{"formula": "PbGa4O8", "sg": "C2/m", "case": "(20-1) slab", "xc": "r²SCAN", "ionization energy [eV]": 8.03}